Calculated properties

Task: estimate the r2SCAN+D3(BJ)-ATM result for FrGaO₂ in No. 122.
Answer: lowest optical phonon at the zone centre (negative if imaginary) 55.32 cm⁻¹, mean electronic relative permittivity 3.529, long-wavelength refractive index (mean over directions) 1.879 and birefringence (extraordinary less ordinary index) -0.011

Q: What does PBEsol give for NiGaGe in No. 129?
A: The lowest optical phonon at the zone centre (negative if imaginary) is 94.00 cm⁻¹, the resistivity from phonons at 300 K (in the basal plane) is 17.64 μΩ cm, the resistivity from phonons at 300 K (along c) is 20.17 μΩ cm, the electron-phonon coupling constant λ is 0.445 and the electrons' mean free path at 300 K is 6.439 nm.

Q: What does PET-OMAD-S (machine-learned potential) give for Ti₃LiAl₂ in No. 65?
A: The lowest optical phonon at the zone centre (negative if imaginary) is 179.7 cm⁻¹.

Task: estimate the PBEsol result for Al2SiS in I-42d (+2% uniaxial strain along [100]).
Answer: lowest optical phonon at the zone centre (negative if imaginary) 109.3 cm⁻¹, mean lattice thermal conductivity at 300 K 20.20 W/(m K), lattice thermal conductivity across the c axis at 300 K 20.72 W/(m K), lattice thermal conductivity along the c axis at 300 K 19.14 W/(m K) and mean lattice thermal conductivity at 300 K with a single isotope of each element 20.32 W/(m K)